formula	space group	case	functional	result
rhombohedral ordered Ge₀.₃₇₅Si₀.₆₂₅	R3m, rhombohedral	with the lattice vectors of Sn₃Si₅	PBE	mean distance to the nearest neighbour 2.532 Å; mean distance from the Ge site to its 4 nearest neighbours 2.589 Å
monoclinic ordered Sc₀.₁₂₅Al₀.₈₇₅N	Cm, monoclinic	+1.5% [100]/[001] shear strain	PBEsol	mean distance to the nearest neighbour 1.898 Å; shortest distance from Sc to its first shell of neighbours 2.036 Å; longest distance from Sc to its first shell of neighbours 2.065 Å